C on Ga's site with added H near the interface of Si3N4 on the polar faces of GaN, 5.7 Å into the GaN from interface 1, the Ga face, (0001), of GaN against Si3N4 | r²SCAN (remark: one site in one model; the passivant doesn't stay bonded at the defect; not checked against measurements) | passivation reaction energy (negative if exothermic) exchanging atoms with H2 molecules (Fermi level at mid-gap of GaN): -0.75 eV
Si vacancy with added H near the interface of pseudomorphic Si0.5Ge0.5 on Si(001), depth in Si = 3.4 Å, relative to interface 1 | HISS (remark: one site in one model; the defect moves or rebonds away from this site; not checked against measurements) | passivation reaction energy (negative if exothermic) exchanging atoms with H2 molecules (Fermi level at mid-gap of Si0.5Ge0.5): -0.98 eV
V_O with added H near the a-ZrO2/a-Al2O3 interface, 0.6 Å deep in a-ZrO2, measured from interface 1 | HSE (remark: one site in one model; a lower structure may be missing; the passivant doesn't stay bonded at the defect; a nearby site is lower; a lower state of another sort isn't counted; includes a wider rearrangement of the stack; its depth differs with its charge; not checked against measurements) | passivation reaction energy (negative if exothermic) exchanging atoms with H2 molecules (Fermi level at mid-gap of amorphous ZrO2): -0.37 eV